Computed values

Q: What does PET-OMAD-S (machine-learned potential) give for Pb4GeSe3Te2 (space group Cm)?
A: The average volume per atom is 29 A^3/atom.

Q: What does PBE+D3(BJ) give for WNbS4 (space group Cm, monoclinic) (-1.2% isotropic strain within the (100) plane)?
A: The calculated Eg is 0.0 eV.

Task: estimate the DFT-r2SCAN result for BiZrBaNaO6 (space group P4/nmm, tetragonal) (under uniaxial strain of -1.5% in the [110] direction, other dimensions fixed) (remark: doubtful).
Answer: hole conductivity effective mass (directional harmonic mean) 1.423 mₑ

Task: estimate the PET-OMAD-S+D3(BJ) (machine-learned potential) result for ordered MgS0.2Se0.4Te0.4 (space group Imm2, orthorhombic) (remark: without LO-TO splitting).
Answer: highest optical phonon frequency at Γ 336 cm⁻¹

Task: estimate the vdW-DF-cx result for Pt3NiGe2Si2 (space group Pm) (+1.6% biaxial strain in the (010) plane).
Answer: calculated Eg 0.0 eV

Q: What does r2SCAN+SOC give for B2 ruthenium aluminide (space group Pm-3m, cubic)?
A: The N(E) within ~0.2 eV of EF is 0.749 states/eV per atom and the mean Fermi velocity ⟨vF⟩ is 5.725 10⁵ m/s.

Q: What does DFT-PBEsol give for ordered W0.5Mo0.5N (space group P-6m2, hexagonal) (+1.2% shear, axes [1-100] and [0001])?
A: The calculated Eg is 0.0 eV.

Task: estimate the AM05 result for PdAg2O2 (space group Immm, orthorhombic) (+2.25% shear, axes [010] and [001]).
Answer: strain-induced change in total energy -0.095 meV/atom and shearing stress (τ) -0.094 GPa